Computed values

| formula | system | theory | remark | result |
|---|---|---|---|---|
| reaction RhCp(CO)2(g) + 2 Al(CH3)3(g) → RhAl(s) + AlCp(g) + 2/3 CH2CHCCH(g) + 2 CO(g) + H2(g) + 10/3 CH4(g) | - | r2SCAN+rVV10//rev-vdW-DF2 | this method missed its lab check, putting depositions too far uphill | electronic energy change of the reaction, ΔE 0.86 eV; Gibbs free energy of reaction at 200 °C and 1 bar partial pressure of each gas -1.99 eV; Gibbs free energy of reaction at 300 °C and 1 bar partial pressure of each gas -2.52 eV; Gibbs free energy of reaction at 400 °C and 1 bar partial pressure of each gas -3.04 eV |
| e + NH2Br → Br + NH2+ + 2e (dissociative ionization, gas phase) | - | CCSD(T)//ωB97X-D3(BJ) | not checked against measurements | thermodynamic energy threshold E_thr at 0 K 13.23 eV |
| gaseous GeF4(NMe3) | name: tetrafluoro(trimethylamine)germanium | binary-encounter-Bethe (BEB) theory on Hartree-Fock orbitals with an ωB97M-V threshold | not checked against measurements | electron-impact total ionization cross section (TICS) at 100 eV 15.1 Å²; electron-impact total ionization cross section (TICS) at 200 eV 13.2 Å²; electron-impact total ionization cross section (TICS) at 500 eV 8.35 Å²; electron-impact total ionization cross section (TICS) at 1000 eV 5.22 Å² |
| the reaction Mo(acac)3(g) + 3/4 NH3(g) → Mo(s) + 3 CH3CHO(g) + 21/8 C2H4(g) + 3/4 HCN(g) + 3 CO(g) | acac: acetylacetonate | rev-vdW-DF2 | this method missed its lab check, putting depositions too far uphill | electronic energy change of the reaction, ΔE 8.94 eV; Gibbs free energy of reaction at 200 °C and 1 bar partial pressure of each gas 2.18 eV; Gibbs free energy of reaction at 300 °C and 1 bar partial pressure of each gas 0.92 eV; Gibbs free energy of reaction at 400 °C and 1 bar partial pressure of each gas -0.33 eV |
| a-InGaZnO (In:Ga:Zn = 5:1:6) | H atom (neighbours Zn at 1.78 Å (which has 4 O), Zn at 1.80 Å (4 O), In at 2.09 Å (4 O); nearest O at 2.27 and 2.37 Å) with the most spin in its sphere at interstitial H (charge 0; as H on metal; nearest metals Zn at 1.8 Å, Zn at 1.8 Å, In at 2.1 Å, Zn at 2.9 Å and In at 3.5 Å) | LAK on r2SCAN geometries | a learned potential made the glass; the structure isn't a minimum in HSE06; this form is never the stable one in HSE06 | s-orbital spin population in the atom's PAW sphere 0.132 electrons |
| Ir(cyclo[C(CHCH3)CHCHCHCH]) adsorbed on Al/Ir-terminated IrAl(110) | - | RPBE//rev-vdW-DF2 | the same calculation in rev-vdW-DF2 missed its lab check | ΔE_f (vs. Ir(s), CH4(g), H2(g)) 8.88 eV |
| non-crystalline SiO2 with 4.1 surface OH groups per square nanometer | tricarbonyl(trimethylenemethane)ruthenium adsorbed on a full inhibitor layer of benzotriazole (bound by benzotriazole + OH* → C6H4N3* + H2O; 2.1 per nm²), simulation cell cross-section 1.45 nm² | HSE06-D3(BJ)//r2SCAN+rVV10 | not checked against measurements; one patch of a glass that a learned potential made; the slab has a lower form | E_ads of the molecule (negative = bound) -0.84 eV |
| NH2NH adsorbed on Rh(111) precovered with 1.3 acac per nm² | 1.57 nm² cell, acac: acetylacetonate | r2SCAN+rVV10//rev-vdW-DF2 | the same calculation in rev-vdW-DF2 missed its lab check on clean surfaces; the slab's lower magnetic state isn't used | E_form using NH3 gas and H2 gas as references 0.37 eV |